Simulation summary

zinc-blende AlP in F-43m was studied in AFQMC on cohesion (against r²SCAN+rVV10), where its correction by AFQMC to the cohesive energy equals -0.05 eV per atom.

Within AFQMC on cohesion (against r²SCAN), BaGeTeO6 in P312, No. 149 is found to have a correction by AFQMC to the cohesive energy of -0.02 eV per atom.

ilmenite-type magnesium metagermanate in R-3, No. 148 was studied in AFQMC on cohesion (against r²SCAN), where its correction by AFQMC to the cohesive energy equals 0.01 eV per atom.

rock-salt NaCl in Fm-3m was studied in AFQMC on cohesion (against r²SCAN+rVV10), where its correction by AFQMC to the cohesive energy equals 0.01 eV per atom.

lithium bismuthate in R-3, No. 148 was studied in AFQMC on cohesion (against r²SCAN), where its correction by AFQMC to the cohesive energy equals -0.02 eV per atom.

P2ON2F2 in Fdd2 was studied in AFQMC on cohesion (against r²SCAN), where its correction by AFQMC to the cohesive energy equals -0.03 eV per atom.

Ge2MoO7 in C2, No. 5 was studied in AFQMC on cohesion (against r²SCAN), where its correction by AFQMC to the cohesive energy equals -0.02 eV per atom.

RbAlSiTe4 in I222, No. 23 was studied in AFQMC on cohesion (against r²SCAN), where its correction by AFQMC to the cohesive energy equals 0.06 eV per atom.